Computed values

| crystal | space group | system | theory | remark | result |
|---|---|---|---|---|---|
| 180° ferroelectric domain wall lying in the (10-10) plane of wurtzite Ga0.833Y0.167N | - | zigzag-type IDB*, one random solid-solution snapshot, N = 216 sites | r²SCAN on r²SCAN+rVV10 geometries | not checked against measurements | domain wall formation energy (DWE) 230 mJ/m²; average barrier to domain-wall displacement by one step with the wall constrained to stay planar 463 mJ/m² |
| 4H-SiC | P63mc | Cl_C-H_i, 4H polytype, charge 0, on the C site with 4 Si at 1.88 to 1.90 Å, atom: Cl with 4 Si at 2.21 to 2.61 Å, part of the defect | r2SCAN meta-GGA | - | ground-state Bader charge of Cl -0.89 e |
| initially unpassivated aluminum (110) surface with chlorine adsorbed to an areal density of 4.4 atoms/nm² | - | cell area 0.90 nm² | RPBE//r²SCAN+rVV10 | r2SCAN+rVV10 missed its lab check on level shifts | WF 5.02 eV; shift in work function (ΔΦ) caused by the surface modification 1.00 eV |
| bare Si(100) p(2×2) surface with tilted dimers | - | intact adsorbed benzotriazole, at a coverage of 0.85/nm² | r²SCAN on r²SCAN+rVV10 geometries | - | adsorbate-induced vacuum level shift relative to the adsorbate-free surface -1.57 eV |
| amorphous indium gallium zinc oxide with an atomic ratio of In:Ga:Zn = 5:1:6 | - | O atom (bonded to 2 Ga and 1 Zn; 2.92 Å from the defect) at an O vacancy (charge +2; the missing O was bonded to 2 In and 2 Zn; nearest metals Zn at 1.9 Å, In at 2.2 Å, In at 2.3 Å, Zn at 2.6 Å and Ga at 3.2 Å) | LAK on r²SCAN geometries | such values missed their lab check; a learned potential made the glass | ¹⁷O quadrupole coupling C_Q (eQV_zz/h) 5.53 MHz |
| gaseous C2HF5 | - | name: pentafluoroethane | B2GP-PLYP-D3(BJ)//ωB97X-D3(BJ) | not checked against measurements; the ion is at best metastable | AEA to a markedly elongated anion structure -0.80 eV; negative-ion vertical detachment energy (ion considerably stretched) 2.49 eV |
| TaNiGe | Pnma | r2SCAN-optimized geometry with lattice parameters b < a < c | LAK + Boltzmann transport with a constant mean free path | the same calculation in r2SCAN missed its lab check | n_H(295 K) from the magnitude of the mean Hall coefficient 2.69 ×10²² cm⁻³; Hall mobility at 295 K normalized to a 1 nm mean free path 1.21 cm²/(V s) |
| amorphous indium gallium zinc oxide with an atomic ratio of In:Ga:Zn = 1:1:4 | - | O atom (neighbours Zn at 1.90 Å (which has 4 O), Zn at 1.91 Å (4 O), Zn at 1.92 Å (4 O); 3.19 Å from the defect) at an O vacancy holding one H (charge +1; as H on metal; the missing O was bonded to 1 Ga and 2 Zn; nearest metals Ga at 1.7 Å, Zn at 1.9 Å, Zn at 2.9 Å, Ga at 3.4 Å and Zn at 3.4 Å) | HSE06 on r²SCAN geometries | such values missed their lab check; a learned potential made the glass | ¹⁷O quadrupole coupling C_Q (eQV_zz/h) 4.33 MHz; quadrupolar asymmetry 0.57 |